The aluminum–vacancy pair (Al_C–V_C) in cubic diamond (C) (charge 0, spin 1/2, about Cs symmetry, nucleus: C with 3 C at 1.51 to 1.52 Å and 1 Al at 2.06 Å, with the most spin) was studied in DD-PBE0 on HSE06 geometries, where its isotropic HFCC for ¹³C equals 100 MHz, its ¹³C anisotropic hyperfine parameter b (A∥ = a + 2b) equals 32.7 MHz and its net spin within the atom's Voronoi cell equals 0.289 electrons.

Gold substituting for silicon (Au_Si) in 3C-SiC (3C polytype, charge -2, spin 1/2, about Cs symmetry, nucleus: C with 3 Si at 1.80 to 1.83 Å and 1 Au at 2.14 Å, 3.47 Å from the atom with the most spin, mean of 2 alike) was studied in DD-PBE0 on HSE06 geometries, where its isotropic HFCC for ¹³C equals 6.43 MHz, its ¹³C anisotropic hyperfine parameter b (A∥ = a + 2b) equals 8.59 MHz and its net spin within the atom's Voronoi cell equals 0.091 electrons.